Simulation summary

HSE12s predicts that the (001) face of Co₂Ag₂Cu (space group C2/m) (16.6 Å slab) has a calculated band gap of 0.00 eV. HSE06 hybrid DFT predicts that the (010) face of Pt₅AgZn₆ (space group Cmmm) (12.0 Å slab) has a calculated band gap of 0.00 eV. HSE06 hybrid DFT predicts that a thin film exposing the (110) face of Hf₂NbGa (thickness ≈ 7 Å, Al substituted for the outermost Ga) has a calculated band gap of 0.00 eV. HSE06 hybrid DFT gives the (110) face of Li₂PtAl (space group F-43m) (8.5 Å slab) a calculated band gap of 0.00 eV.